Simulation summary

formula  system  method  remark  thermodynamically stable charge state across the entire band gap of Si [e]
interstitial O near the interface of SiO2 on Si(110)  0.7 Å into the Si from interface 1, bonded to 2 Si at charge 0  DFT-HSE06  one site in one model; shallow levels aren't counted  0.00
near-interface Si2O≡Si• center with added F in HfO2/Si(001)  depth 0.5 Å in the Si, upper (001) face against HfO2, interface 1  DFT-HSE06  one site in one model; shallow levels aren't counted; a lower structure may be missing  0.00
interstitial H near the interface of HfO2/SiO2 on Si(110)  2.3 Å into the amorphous HfO2 from interface 3, the second interface of SiO2 with HfO2, bonded to 1 O at charge +1, bonded to 3 Hf at charge -1  HISS  one site in one model; shallow levels aren't counted; its depth differs with its charge  1
missing O atom near the interface of a Si4O5N2 film on Si(001)  within a-Si4O5N2, 1.5 Å beyond interface 1, first shell of 2 Si  DFT-HSE06  one site in one model; shallow levels aren't counted  0.00